{"compound": "cubic ScNi₂In(1 1 0) surface", "space_group": "Fm3̄m", "system": "ISPIN = 1", "method": "r2SCAN", "work function φ [eV]": 4.01}
{"compound": "rhombohedral Li₂Cu₃Al", "space_group": "R3̄m", "method": "r2SCAN", "enthalpy of formation [eV per atom]": -0.14}
{"compound": "Mn2FeO3F", "space_group": "R-3m", "method": "r²SCAN+U", "density ρ [g/cc]": 4.69, "decomposition energy ΔE_d (compound minus competing phases) [meV per atom]": 63}
{"compound": "hexagonal PrBeSi", "space_group": "P6₃/mmc", "method": "PBE", "enthalpy of formation [eV per atom]": -0.57}